Compound & System & Method & Remark & Segregation energy relative to the same defect in bulk Al3Sc (negative = favourable) [eV] \\
\hline
diffusion of the Sc vacancy along the coincidence interface of Al3Sc(111) with N-terminated TiN(111) & matched at 1:4 surface cells, rotated by 0°, TiN strained by -3.4% and -3.4% & RPBE & the same calculation in r2SCAN missed its lab check; an idealized interface & -0.44 \\
diffusion of the interstitial C along the Σ5 (310)[001] symmetric tilt grain boundary in L12 Al3Sc & - & RPBE & not checked against measurements & -0.74 \\